DFT results

At the r²SCAN+D3(BJ) level, Cl_S (site 1 of 2) in Ga2SeS (R3m, rhombohedral) (1 in every 8 substituted) shows a lattice constant a of 3.679 Å, a unit-cell edge length c of 47.22 Å, an average distance from the dopant site to its 3 nearest neighbors of 2.641 Å and a per-atom volume change ΔV/V_0 of 0.470 %.